Q: What does r²SCAN give for a P_O center in Mg₂Ca₆O (Fm3̄m, cubic) (on 1 of 4 sublattice sites)?
A: The mean density of states in a window of roughly ±0.4 eV centred on EF is 0.750 states/eV per atom.

Task: estimate the r2SCAN+D4 result for a neutral In_Zn center (5-fold site) in In₄Zn₃AgBa₂ (P4̄m2, tetragonal) (periodic cell with 30 atoms).
Answer: mean density of states in a window of roughly ±0.4 eV centred on EF 0.479 states/eV per atom

Q: What does HSEsol give for TaW3S4Se4 (Pm)?
A: The mean density of states in a window of roughly ±0.4 eV centred on EF is 0.206 states/eV per atom.

Task: estimate the HSE result for a neutral Vac_Se center (site 2 of 4) in Pt₂SnHfSe₈ (C2/m, monoclinic) (periodic cell with 24 atoms).
Answer: mean density of states in a window of roughly ±0.4 eV centred on EF 0.101 states/eV per atom